Calculated properties

formula  symmetry  case  theory  remark  result  observed
PdBaO3  P63/mmc, #194  -  PBEsol+DMFT  -  largest long-lived d-shell local moment in the paramagnetic state 0.000 μ_B; largest equal-time local magnetic moment of any d shell 1.109 μ_B  -
LaAcK2Se4  P2/m, #10  on the lattice of K2AcLaS4  DFT-r2SCAN  -  mean nearest-neighbour distance 3.054 Å; average distance from the Se site to its 6 nearest neighbors 3.119 Å  -
Sc2CuLiSe4  I-42m, #121  -  sX-LDA  -  computed direct band gap 2.660 eV; harmonic average of the effective mass of holes over crystal directions 1.418 m₀  -
InAu2Cu  P4/mmm, #123  -  DFT-PBEsol  -  mean atomic volume 17 Å^3/atom  -
NiCaSi3  I4mm, #107  -  DFT-PBEsol  -  mean atomic volume 16 Å^3/atom  -
zinc-blende AlP  F-43m, #216  +3% biaxial strain in the (111) plane, other dimensions held  DFT-r2SCAN  without LO-TO splitting  highest Γ-point phonon frequency 418 cm-1  unstrained AlP (zincblende, F-43m): zone-centre TO phonon = 54.5 meV
Ga2At3  I41/amd  +1.5% biaxial strain in the (110) plane  PET-MAD-S 1.6 (machine-learned potential)  -  softest optical mode frequency at q = 0 (negative if unstable) -42.39 cm-1  -
CaBa2Sb2  P-3m1, #164  -  DFT-PBEsol  -  incompressibility 29 GPa  -
HfAuAl  F-43m  -  DFT-r2SCAN  -  Poisson's ratio (Hill) 0.288; longitudinal sound speed in the polycrystalline material 4.539 km s⁻¹; transverse wave speed cT in a polycrystalline solid 2.474 km s⁻¹; Debye temperature from elastic constants 301.6 K  -
ordered TiTa0.5Nb0.5Ge2As2  I4mm, #107  -  PET-MAD-S 1.6 (machine-learned potential)  -  formation energy per atom -0.5 eV atom⁻¹  -
ordered Nb0.25Ta0.75  Immm, #71  at 8 GPa  BLYP  -  mean atomic volume 18 Å^3/atom  -
ordered In0.25Ga0.75P0.5Sb0.5  Pm, #6  -4.5% uniaxial strain along [100]  SevenNet-l3i5 (machine-learned potential)  -  mean atomic volume 26 Å^3/atom  -
ordered Ga0.2Al0.8As0.8Sb0.2  I-4m2, #119  -  MS-PBEl  -  mean atomic volume 25 Å^3/atom  -
Si13C  I-4m2, #119  -  DFT (LDA)  -  mean atomic volume 18 Å^3/atom  -
ordered Mg0.5Cd0.5S0.5Te0.5  R3m, #160  -  DFT-r2SCAN  -  Voigt–Reuss–Hill shear modulus 16.44 GPa; Young's modulus E in the Hill approximation 44.08 GPa; elastic tensor component C11 73.87 GPa; elastic tensor component C12 34.16 GPa; elastic tensor component C13 29.81 GPa  -
ordered Sc0.75Al0.25N  Pm-3m, #221  -2.25% uniaxial strain along [001]  DFT-PBEsol  without LO-TO splitting  highest Γ-point phonon frequency 599 cm-1  -